| Crystal | Space group | Case | Functional | Remark | Result |
|---|---|---|---|---|---|
| copper diselenide | Pnnm | - | DFT (r2SCAN) | - | DOS near E_F (about ±0.4 eV) 0.459 states/eV per atom |
| 6R-CaSi2 | R-3m | neutral C interstitial, 24-atom cell | DFT (LDA) | - | DOS near E_F (about ±0.4 eV) 0.202 states/eV per atom |
| ordered Si0.5Ge0.125Sn0.375 | R3m | - | MS2 | - | DOS near E_F (about ±0.4 eV) 0.021 states/eV per atom |
| ordered Al0.25In0.75 | Pm-3m | - | DFT (r2SCAN) | - | DOS near E_F (about ±0.4 eV) 0.442 states/eV per atom |
| TaSiC2 | P3m1 | neutral missing silicon atom (site 2 of 4), 48-atom cell | DFT (PBE) | - | DOS near E_F (about ±0.4 eV) 0.312 states/eV per atom |
| Si2CGe | P3m1 | - | DFT (LDA) | - | DOS near E_F (about ±0.4 eV) 0.236 states/eV per atom |
| ordered Ta0.5Nb0.5N | Pm | neutral missing tantalum atom (site 3 of 3), 24-atom cell | DFT (LDA) | - | DOS near E_F (about ±0.4 eV) 0.252 states/eV per atom |
| CuCoAl2 | P4/mmm | neutral cobalt antisite on the aluminum site, 32-atom cell | DFT (LDA) | - | DOS near E_F (about ±0.4 eV) 0.524 states/eV per atom; near-E_F spin polarization -7.38 %; maximum spin magnetic moment on a single atom 0.898 μB |
| YPt5 | P6/mmm | scandium substitutional on yttrium, 1 in 6 | DFT (PBE) | - | DOS near E_F (about ±0.4 eV) 0.676 states/eV per atom |
| TiWAl6 | C2/m | neutral missing aluminum atom (next to 8 Al, 2 Ti and 2 W), 24-atom cell | DFT (PBE) | - | DOS near E_F (about ±0.4 eV) 0.378 states/eV per atom |
| cubic tantalum monocarbide | - | niobium substitutional on tantalum, 1 in 16 | DFT (r2SCAN) | - | DOS near E_F (about ±0.4 eV) 0.291 states/eV per atom |
| Al4CoRu3 | Im-3m | - | DFT (PBE) | doubtful | DOS near E_F (about ±0.4 eV) 0.697 states/eV per atom |
| TiNiSi4 | R-3m | - | DFT (LDA) | - | DOS near E_F (about ±0.4 eV) 0.349 states/eV per atom |
| Cu2Al3 | P-1 | - | DFT (r2SCAN) | - | DOS near E_F (about ±0.4 eV) 0.303 states/eV per atom |
| TaMoN2 | Pmm2 | neutral missing molybdenum atom, 32-atom cell | revTPSS | - | DOS near E_F (about ±0.4 eV) 0.261 states/eV per atom |
| Ti2AlN | P63/mmc | neutral interstitial hydrogen atom, 32-atom cell | DFT (PBE) | - | DOS near E_F (about ±0.4 eV) 0.438 states/eV per atom |
| Ge3C | P-4m2 | neutral missing germanium atom (next to 4 Ge), 32-atom cell | DFT (PBE) | - | DOS near E_F (about ±0.4 eV) 0.141 states/eV per atom |
| Si8C7Ge | Pm | boron substitutional on carbon (site 7 of 7), 7.14% B | DFT (LDA) | - | DOS near E_F (about ±0.4 eV) 0.040 states/eV per atom |
| TiNbCuAl5 | P4/mmm | zirconium substitutional on niobium, 1 in 4 | DFT (PBEsol) | - | DOS near E_F (about ±0.4 eV) 0.704 states/eV per atom |
| VTi3Si4 | Pmmm | - | DFT (PBEsol) | - | DOS near E_F (about ±0.4 eV) 0.644 states/eV per atom |
| PtPd2NiSiGe3 | Pm | - | DFT (PBE) | - | DOS near E_F (about ±0.4 eV) 0.282 states/eV per atom |
| copper(II) oxide | P63mc | gallium substitutional on copper, 25% Ga | LDA (VWN) | doubtful | DOS near E_F (about ±0.4 eV) 0.664 states/eV per atom |
| ordered W0.5Mo0.5N | Pmm2 | chromium substitutional on molybdenum, 1 in 8 | DFT (PBEsol) | - | DOS near E_F (about ±0.4 eV) 0.518 states/eV per atom; near-E_F spin polarization 4.16 %; net spin magnetic moment per cell 1.903 μB; maximum spin magnetic moment on a single atom 1.782 μB |
| TiMo2RuN2 | Imm2 | tungsten substitutional on molybdenum (site 2 of 2), 25% W | DFT (PBEsol) | - | DOS near E_F (about ±0.4 eV) 0.547 states/eV per atom |